Simulation summary

Calculations on H2O/TiN(100), clean surface (coverage 0.86 per nm², intact) with r2SCAN+rVV10 yield a shortest interfacial O-Ti bond, adsorbate O to substrate Ti of 2.29 angstrom and a largest Δd(O-H) on adsorption of 0.008 angstrom.